Calculated properties

monoclinic ZrO2, Fe interstitial defect (Fe_i), defect conc. 1E20/cm3, q = +3, 3 unpaired e⁻, excl. free-carrier scattering by PBEsol (partly with r²SCAN force constants) + T-matrix and Boltzmann transport (remark: the same calculation in r2SCAN missed its lab check on dopants that give free carriers; the defect's scattering is probably a little low; leaves out scattering by the defect's spin or reorientation; the host's anharmonic force constants fit less well than usual) → mean phonon-defect scattering rate τ⁻¹ at a frequency of 1.5 THz 5.4 ns⁻¹, mean phonon-defect scattering rate τ⁻¹ at a frequency of 2 THz 15 ns⁻¹, mean phonon-defect scattering rate τ⁻¹ at a frequency of 3 THz 100 ns⁻¹, mean phonon-defect scattering rate τ⁻¹ at a frequency of 4 THz 130 ns⁻¹, mean phonon-defect scattering rate τ⁻¹ at a frequency of 6 THz 170 ns⁻¹, mean phonon-defect scattering rate τ⁻¹ at a frequency of 8 THz 180 ns⁻¹
beta-Si3N4, P dopant on a Si site (PSi), q = -3, P relaxed into a vacancy–P_i-like complex, phonon–electron scattering omitted, n_def = 1 × 10^20 cm^-3 by PBEsol (partly with r²SCAN force constants) + T-matrix and Boltzmann transport (remark: the same calculation in r2SCAN missed its lab check on dopants that give free carriers; the defect's scattering is probably a little low; this method makes the pure crystal's conductivity far too high) → mean phonon-defect scattering rate τ⁻¹ at a frequency of 2 THz 1.2 ns⁻¹, mean phonon-defect scattering rate τ⁻¹ at a frequency of 3 THz 11 ns⁻¹, mean phonon-defect scattering rate τ⁻¹ at a frequency of 4 THz 57 ns⁻¹, mean phonon-defect scattering rate τ⁻¹ at a frequency of 6 THz 220 ns⁻¹, mean phonon-defect scattering rate τ⁻¹ at a frequency of 8 THz 220 ns⁻¹, mean phonon-defect scattering rate τ⁻¹ at a frequency of 12 THz 200 ns⁻¹
α-BeO, Ga dopant on a Be site (GaBe), q = -1, n_def = 1 × 10²⁰ cm⁻³, no scattering by free carriers by r²SCAN + T-matrix and Boltzmann transport (remark: this method missed its lab check on dopants that give free carriers; the defect's scattering is probably a little low) → mean phonon-defect scattering rate τ⁻¹ at a frequency of 3 THz 310 ns⁻¹, mean phonon-defect scattering rate τ⁻¹ at a frequency of 4 THz 100 ns⁻¹, mean phonon-defect scattering rate τ⁻¹ at a frequency of 6 THz 120 ns⁻¹, mean phonon-defect scattering rate τ⁻¹ at a frequency of 8 THz 180 ns⁻¹, mean phonon-defect scattering rate τ⁻¹ at a frequency of 12 THz 180 ns⁻¹, mean phonon-defect scattering rate τ⁻¹ at a frequency of 16 THz 210 ns⁻¹
ZnInGaO4 [R3m], Na on Zn's site, ordered model, charge -1, no free-carrier scattering, 1e20 defects/cm³ by PBEsol (partly with r²SCAN force constants) + T-matrix and Boltzmann transport (remark: the same calculation in r2SCAN missed its lab check on dopants that give free carriers; the defect's scattering is probably a little low; the change in the bonds probably reaches beyond the atoms calculated; the real, disordered material conducts heat much less well) → mean phonon-defect scattering rate τ⁻¹ at a frequency of 0.5 THz 0.020 ns⁻¹, mean phonon-defect scattering rate τ⁻¹ at a frequency of 1 THz 0.30 ns⁻¹, mean phonon-defect scattering rate τ⁻¹ at a frequency of 1.5 THz 1.8 ns⁻¹
bixbyite In2O3, Na interstitial defect (Na_i), q = +1, n_def = 1 × 10²⁰ cm⁻³, no scattering by free carriers by HSE06 (partly with r²SCAN force constants) + T-matrix and Boltzmann transport (remark: the same calculation in r2SCAN missed its lab check on dopants that give free carriers; the defect's scattering is probably a little low) → mean phonon-defect scattering rate τ⁻¹ at a frequency of 0.5 THz 0.014 ns⁻¹, mean phonon-defect scattering rate τ⁻¹ at a frequency of 1 THz 0.26 ns⁻¹, mean phonon-defect scattering rate τ⁻¹ at a frequency of 1.5 THz 1.7 ns⁻¹, mean phonon-defect scattering rate τ⁻¹ at a frequency of 2 THz 6.8 ns⁻¹, mean phonon-defect scattering rate τ⁻¹ at a frequency of 3 THz 62 ns⁻¹, mean phonon-defect scattering rate τ⁻¹ at a frequency of 4 THz 71 ns⁻¹
wurtzite AlN [P63mc], Ni on Al's site, charge -2, 1 unpaired electron, no free-carrier scattering, 1e20 defects/cm³ by PBEsol (partly with r²SCAN force constants) + T-matrix and Boltzmann transport (remark: the same calculation in r2SCAN missed its lab check on dopants that give free carriers; the defect's scattering is probably a little low; leaves out scattering by the defect's spin or reorientation; sensitive to a small gap between the defect's levels) → mean phonon-defect scattering rate τ⁻¹ at a frequency of 2 THz 2.0 ns⁻¹, mean phonon-defect scattering rate τ⁻¹ at a frequency of 3 THz 290 ns⁻¹, mean phonon-defect scattering rate τ⁻¹ at a frequency of 4 THz 72 ns⁻¹, mean phonon-defect scattering rate τ⁻¹ at a frequency of 6 THz 110 ns⁻¹, mean phonon-defect scattering rate τ⁻¹ at a frequency of 8 THz 140 ns⁻¹, mean phonon-defect scattering rate τ⁻¹ at a frequency of 12 THz 130 ns⁻¹
α-Al2O3 [R-3c], Fe dopant on an Al site (FeAl), defect conc. 1E20/cm3, q = +1, 2 unpaired e⁻, excl. free-carrier scattering by HSE06 (partly with r²SCAN force constants) + T-matrix and Boltzmann transport (remark: the same calculation in r2SCAN missed its lab check on dopants that give free carriers; the defect's scattering is probably a little low; leaves out scattering by the defect's spin or reorientation; the change in the bonds probably reaches beyond the atoms calculated) → mean phonon-defect scattering rate τ⁻¹ at a frequency of 2 THz 0.36 ns⁻¹, mean phonon-defect scattering rate τ⁻¹ at a frequency of 3 THz 2.2 ns⁻¹, mean phonon-defect scattering rate τ⁻¹ at a frequency of 4 THz 9.5 ns⁻¹, mean phonon-defect scattering rate τ⁻¹ at a frequency of 6 THz 83 ns⁻¹, mean phonon-defect scattering rate τ⁻¹ at a frequency of 8 THz 78 ns⁻¹, mean phonon-defect scattering rate τ⁻¹ at a frequency of 12 THz 77 ns⁻¹
GaSb, V_Sb, q = +1, n_def = 1 × 10²⁰ cm⁻³, no scattering by free carriers by r²SCAN + T-matrix and Boltzmann transport (remark: this method missed its lab check on dopants that give free carriers; the defect's scattering is probably a little low; a lower structure may have been missed; this charge state may not be the stable one) → mean phonon-defect scattering rate τ⁻¹ at a frequency of 0.5 THz 0.71 ns⁻¹, mean phonon-defect scattering rate τ⁻¹ at a frequency of 1 THz 22 ns⁻¹, mean phonon-defect scattering rate τ⁻¹ at a frequency of 1.5 THz 99 ns⁻¹, mean phonon-defect scattering rate τ⁻¹ at a frequency of 2 THz 110 ns⁻¹, mean phonon-defect scattering rate τ⁻¹ at a frequency of 3 THz 120 ns⁻¹
AlSb [F-43m], Mo on Al's site, charge +1, 2 unpaired electrons, no free-carrier scattering, 1e20 defects/cm³ by r²SCAN + T-matrix and Boltzmann transport (remark: this method missed its lab check on dopants that give free carriers; the defect's scattering is probably a little low; leaves out scattering by the defect's spin or reorientation) → mean phonon-defect scattering rate τ⁻¹ at a frequency of 0.5 THz 0.075 ns⁻¹, mean phonon-defect scattering rate τ⁻¹ at a frequency of 1 THz 1.6 ns⁻¹, mean phonon-defect scattering rate τ⁻¹ at a frequency of 1.5 THz 33 ns⁻¹, mean phonon-defect scattering rate τ⁻¹ at a frequency of 2 THz 58 ns⁻¹, mean phonon-defect scattering rate τ⁻¹ at a frequency of 3 THz 49 ns⁻¹
GaN, Zn interstitial defect (Zn_i), neutral, defect concentration 1 × 10²⁰ cm⁻³ by PBEsol (partly with r²SCAN force constants) + T-matrix and Boltzmann transport (remark: the same calculation in r2SCAN missed its lab check) → mean phonon-defect scattering rate τ⁻¹ at a frequency of 1 THz 0.14 ns⁻¹, mean phonon-defect scattering rate τ⁻¹ at a frequency of 1.5 THz 0.94 ns⁻¹, mean phonon-defect scattering rate τ⁻¹ at a frequency of 2 THz 4.8 ns⁻¹, mean phonon-defect scattering rate τ⁻¹ at a frequency of 3 THz 130 ns⁻¹, mean phonon-defect scattering rate τ⁻¹ at a frequency of 4 THz 110 ns⁻¹, mean phonon-defect scattering rate τ⁻¹ at a frequency of 6 THz 99 ns⁻¹